Calculated properties

Crystal & Symmetry & Method & Result \\
\hline
sørensenite (Na₄Be₂SnSi₆O₁₈·2H₂O) & - & r²SCAN & Sn 5s electron count per atom (filled states) 0.6; band center ε_5s − E_VBM of occupied Sn states -6.98 eV; Sn 5p electron count per atom (filled states) 0.9; band center ε_5p − E_VBM of occupied Sn states -4.38 eV; H 1s electron count per atom (filled states) 0.4; band center ε_1s − E_VBM of occupied H states -6.44 eV \\
Y₈ZnTe₄Se₃ & R3̄m & r2SCAN+rVV10 & Y 4d electron count per atom (filled states) 2.2; occupied Y 4d band center relative to the Fermi level -2.97 eV; Zn 3d electron count per atom (filled states) 9.9; occupied Zn 3d band center relative to the Fermi level -7.11 eV; Te 5s electron count per atom (filled states) 1.6; occupied Te 5s band center relative to the Fermi level -12.55 eV \\
Ta8Nb3 & C2/m & r²SCAN & Ta 5d electron count per atom (filled states) 4.0; occupied Ta 5d band center relative to the Fermi level -1.69 eV; Nb 4d electron count per atom (filled states) 4.4; occupied Nb 4d band center relative to the Fermi level -1.68 eV \\
Rb₂EuMgBi₂ & P4̄m2 & r2SCAN+rVV10 & Rb 4p electron count per atom (filled states) 6.0; band center ε_4p − E_VBM of occupied Rb states -12.85 eV; Eu 5d electron count per atom (filled states) 1.7; Eu 4f electron count per atom (filled states) 6.9; band center ε_4f − E_VBM of occupied Eu states -0.04 eV; Bi 6s electron count per atom (filled states) 1.7 \\
Hf₆CrSi₂ & P6̄2m & r²SCAN & Hf 5d electron count per atom (filled states) 3.0; occupied Hf 5d band center relative to the Fermi level -1.84 eV; Cr 3d electron count per atom (filled states) 5.1; occupied Cr 3d band center relative to the Fermi level -1.96 eV; Si 3p electron count per atom (filled states) 3.1; occupied Si 3p band center relative to the Fermi level -2.85 eV \\
Pb₂VO(SeO₃)₃ & P2₁/c & r2SCAN+U & Se 4p electron count per atom (filled states) 2.1; band center ε_4p − E_VBM of occupied Se states -5.70 eV; O 2p electron count per atom (filled states) 4.8; band center ε_2p − E_VBM of occupied O states -3.63 eV \\
YScInGa & F4̄3m & r²SCAN & In 5p electron count per atom (filled states) 2.3; occupied In 5p band center relative to the Fermi level -2.47 eV; Ga 4s electron count per atom (filled states) 1.2; occupied Ga 4s band center relative to the Fermi level -6.49 eV; Ga 4p electron count per atom (filled states) 2.3; occupied Ga 4p band center relative to the Fermi level -2.46 eV \\
RuZn₂Ga & P2₁/m & r²SCAN & Ga 4p electron count per atom (filled states) 2.6; occupied Ga 4p band center relative to the Fermi level -4.33 eV \\
BiCuP₂Se₆ & R3̄ & r2SCAN+rVV10 & Se 4p electron count per atom (filled states) 4.4; band center ε_4p − E_VBM of occupied Se states -2.81 eV \\
Tl₂PuBr₆ & P2₁/c & r2SCAN+U & Br 4p electron count per atom (filled states) 5.2; band center ε_4p − E_VBM of occupied Br states -1.39 eV \\
Zr6MoBi2 & P-62m & r²SCAN & Bi 6p electron count per atom (filled states) 3.6; occupied Bi 6p band center relative to the Fermi level -3.51 eV \\
LaAgZn₂ & Cmcm & r²SCAN & La 5d electron count per atom (filled states) 2.8; occupied La 5d band center relative to the Fermi level -2.06 eV; La 4f electron count per atom (filled states) 0.2; occupied La 4f band center relative to the Fermi level -1.49 eV; Ag 4d electron count per atom (filled states) 9.8; occupied Ag 4d band center relative to the Fermi level -5.20 eV \\